Crystal  Symmetry  System  Theory  Result
NaBC  P6₃/mmc  -  the study of doping limits (r2SCAN+rVV10, against HSE06's band edges)  p-type Fermi-level pinning energy above the valence-band maximum -0.28 eV; n-type Fermi-level limit below E_C 0.82 eV; larger of the doping-limit offsets E_C − E_lim(n) and E_lim(p) − E_V 0.82 eV
terbium zinc germanide (TbZnGe)  P6₃/mmc  (112̄8)-oriented surface  r2SCAN  E_surf 1.33 J/m^2
titanium nitride (Ti₅N₄)  P3̄m1  (101̄2)-oriented surface  r2SCAN  electron work function 3.05 eV
CeRhAl  Pnma  neutral Al vacancy, Al-rich  r2SCAN  formation energy E_f 2.30 eV